formula & case & theory & remark & reaction enthalpy at 298 K [eV] \\
\hline
reaction WO2Cl2(g) + 8/3 BH3(g) → W(s) + 2/3 BCl3(g) + 2 BH2OH(g) + H2(g) & - & CCSD(T) with measured sublimation enthalpies & - & -3.82 \\
gas–solid reaction Ni(CH$_2$CHCH$_2$)$_2$(g) + 3 Al(CH$_3$)$_3$(g) + 5/2 H$_2$(g) -> NiAl(s) + 2 Al(CH$_2$CHCH$_2$)(CH$_3$)$_2$(g) + 5 CH$_4$(g) & - & ωB97M-V with measured sublimation enthalpies and rev-vdW-DF2's formation energy of the solid & this method missed its lab check & -5.57 \\
reaction Mo((CH3)3CN)2(N(CH3)2)2(g) + 2 AlH3(N(CH3)3)(g) → Mo(s) + 2 AlH3(g) + 6 CH3NCH2(g) + 3 C2H6(g) & - & ωB97M-V with measured sublimation enthalpies & this method missed its lab check & 5.94 \\
reaction 1/2 [CoCl2]2(g) + Si2Cl6(g) → Co(s) + 2 SiCl4(g) & - & ωB97M-V with measured sublimation enthalpies & this method missed its lab check & -2.01 \\
reaction Ni(iPr-dad)2(g) + 2 SiH2Cl2(g) → NiSi2(s) + 2 iPr-dad(g) + 4 HCl(g) & iPr-dad: 1,4-diisopropyl-1,4-diazabutadiene & ωB97M(2) with measured sublimation enthalpies and rev-vdW-DF2's formation energy of the solid & the same calculation in ωB97M-V missed its lab check & 2.26 \\
reaction Ru(acac)2(CO)2(g) + 2 BH3(g) → Ru(s) + 2 BH2OC(CH3)(CHC(CH3)(O))(g) + 1/3 CHCCHCO(g) + 2/3 HCHO(g) + 1/2 O2(g) & acac: acetylacetonate & CCSD(T) with measured sublimation enthalpies & - & -0.03 \\
reaction MoF$_5$(g) + 13/4 SiH$_3$N(CH$_3$)$_2$(g) → MoSi$_2$(s) + 5/4 SiF$_4$(g) + 13/4 HN(CH$_3$)$_2$(g) + 13/4 H$_2$(g) & - & ωB97M-V with measured sublimation enthalpies and rev-vdW-DF2's formation energy of the solid & this method missed its lab check & -7.95 \\
reaction TiI4(g) + 1/2 Si2Cl6(g) + 7/2 H2(g) → TiSi(s) + 3 HCl(g) + 4 HI(g) & - & ωB97M(2) with measured sublimation enthalpies and rev-vdW-DF2's formation energy of the solid & the same calculation in ωB97M-V missed its lab check & 4.70 \\
reaction Ni(tmeda)Cl2(g) + chd(g) → Ni(s) + tmeda(g) + C6H6(g) + 2 HCl(g) & chd: 1,3-cyclohexadiene, tmeda: tetramethylethylenediamine & ωB97M-V with measured sublimation enthalpies & this method missed its lab check & 0.91 \\